Simulation summary

| crystal | symmetry | system | theory | remark | result | experimental value |
|---|---|---|---|---|---|---|
| ordered In0.8Al0.2Sb | I-4m2 | applied [110]–[001] shear of +2.25% | PET-OMat-S+D3(BJ) (machine-learned potential) | - | E_strained − E_unstrained 1.456 meV/atom; shearing stress (τ) 0.601 GPa | - |
| ZnIrY | Cmcm | - | WC | doubtful: it includes the strain energy of another functional's geometry | formation energy -0.7 eV/atom | - |
| Ge3SbGaTe6 | R3m | - | r2SCAN+SOC | doubtful: it includes the strain energy of another functional's geometry | formation energy -0.1 eV/atom | - |
| TaVAl2 | P4/mmm | - | DFT-HSE06 | without LO-TO splitting | ω_max(Γ) 331 cm-1 | - |
| ordered Ga0.5Al0.5N | R-3m | - | TPSSh | - | theoretical band gap 3.4 eV | - |
| ordered NiTe0.25S0.75 | Pm | cell parameters taken from Be4TeS3 | r2SCAN+rVV10 | - | mean nearest-neighbour distance 2.203 Å; mean first-shell distance ⟨R⟩ for the Ni site 2.328 Å | - |
| Ta4Au | I4/m | - | HISS | - | cell volume per atom 18 Å³ per atom | - |
| 2H-WS2 | P63/mmc | +2% uniaxial strain along [1-100] | HSE06+D3(BJ) | - | theoretical band gap 1.5 eV | unstrained WS2 (P63/mmc): band gap 1.4 eV (bulk, indirect) |
| RbMgAgTe2 | I-4m2 | +1% uniaxial strain along [001] | DFT-r2SCAN | - | lowest zone-center optical phonon frequency (negative if imaginary) 44.52 cm-1; mean electronic dielectric constant ε∞ 5.366; mean long-wavelength refractive index 2.316 | - |
| Al2CuLiS4 | I-4 | cell parameters taken from LiCuAl2Se4 | GW (G0W0@r2SCAN) | - | theoretical direct band gap 2.766 eV | - |
| Zn2HgTe3 | P3m1 | applied [1-100]–[11-20] shear of +3.6% | Stillinger-Weber (force field) | - | E_strained − E_unstrained 2.476 meV/atom; shearing stress (τ) 0.727 GPa | - |
| TlK2CsCl4 | P2/m | (001) in-plane biaxial strain of +2.4% | DFT-HSE06 | - | theoretical band gap 5.1 eV | - |
| Al5Ti3 | Pmmm | - | DFT-HSE06 | without LO-TO splitting | ω_max(Γ) 356 cm-1 | - |
| In5AlN3P3 | P3m1 | +1.8% shear strain between [0001] and [1-100] | HSE12s | - | theoretical band gap 0.0 eV | - |
| Ge4SSeTe2 | R3m | at 1.5 GPa | PET-MAD-S 1.6 (machine-learned potential) | without LO-TO splitting | ω_max(Γ) 242 cm-1 | - |
| Pd2Ti | I4/mmm | - | PET-OMAD-S (machine-learned potential) | - | cell volume per atom 15 Å³ per atom | - |
| CdRb2F2Br2 | I4/mmm | - | DFT-PBEsol | - | lowest zone-center optical phonon frequency (negative if imaginary) 42.62 cm-1; mean electronic dielectric constant ε∞ 2.957; mean long-wavelength refractive index 1.720; birefringence (ne − no) 0.087 | - |
| RhCsSe2 | R-3m | - | DFT-r2SCAN | - | theoretical band gap 1.0 eV | - |
| MoLaN3 | Pmc2_1 | uniaxial [010] strain of +1.6% | DFT-r2SCAN | without LO-TO splitting | ω_max(Γ) 929 cm-1 | - |
| GaAlPBi | Pmm2 | - | DFT (LDA) | - | bulk modulus B0 63 GPa | - |
| BaCa4Cd | P4/mmm | - | DFT-r2SCAN | - | electronic density of states near the Fermi level (within about 0.4 eV) 1.064 states/eV per atom; maximum zone-centre phonon frequency ω_max of the modelled cell 169.2 cm-1 | - |
| AlZr2Ag | P4/mmm | - | DFT-PBEsol | - | theoretical band gap 0.0 eV | - |
| BiY3O | Pm-3m | - | TPSS | - | cell volume per atom 22 Å³ per atom | - |
| AlLuIn2Se4S2 | P1 | - | DD-PBE0 | - | theoretical band gap 1.6 eV | - |